ordered MgZnSi0.5Ge0.5O4 (Cm, #8) by PBE => formation enthalpy -2.10 eV per atom
Ga3TeSe2 (Cm, #8) by PET-MAD-S 1.6+D3(BJ) (machine-learned potential) => formation enthalpy -0.59 eV per atom
ordered Mo0.25W0.75Se0.5Te1.5, two-dimensional (2D) nanosheet by PW91+SOC (remark: doubtful: it includes the strain energy of another functional's geometry) => formation enthalpy -0.17 eV per atom
NiCoSi2 (Pmc2_1, #26) by PBE (remark: doubtful: it includes the strain energy of another functional's geometry) => formation enthalpy -0.50 eV per atom